DFT results

- Ca<sub>2</sub>IrMgO<sub>6</sub> (#12): r2SCAN meta-GGA V/N 12 Å3/atom
- PRhY<sub>2</sub> (#38): r2SCAN meta-GGA V/N 21 Å3/atom
- P<sub>2</sub>PtS<sub>3</sub>Sc<sub>6</sub> (#12): r2SCAN meta-GGA V/N 19 Å3/atom
- InTiZnZr (#99): r2SCAN meta-GGA V/N 19 Å3/atom
- AgGaZn (#107): r2SCAN meta-GGA V/N 16 Å3/atom
- NbRuTe<sub>4</sub> (#31): r²SCAN+rVV10 V/N 26 Å3/atom
- BiCoO<sub>5</sub>Sn (#15): r²SCAN+U V/N 13 Å3/atom
- Au<sub>2</sub>La<sub>4</sub>N (#139): r2SCAN meta-GGA V/N 28 Å3/atom
- La2Ni3IrGe4 (P4mm): r2SCAN meta-GGA V/N 18 Å3/atom
- RbS<sub>4</sub>SbSi (#11): r²SCAN+rVV10 V/N 27 Å3/atom
- Ge<sub>2</sub>Ni<sub>8</sub>Si (#12): r2SCAN meta-GGA V/N 11 Å3/atom
- BH<sub>6</sub>Rb<sub>3</sub> (#36): r2SCAN meta-GGA V/N 20 Å3/atom
- Ni<sub>2</sub>Sc<sub>3</sub> (#148): r2SCAN meta-GGA V/N 18 Å3/atom
- FeNi<sub>4</sub>Pt (#65): r2SCAN meta-GGA V/N 12 Å3/atom
- CoMg<sub>14</sub>Sn (#187): r2SCAN meta-GGA V/N 21 Å3/atom
- CrNiPdPt (I-4m2): r2SCAN meta-GGA V/N 14 Å3/atom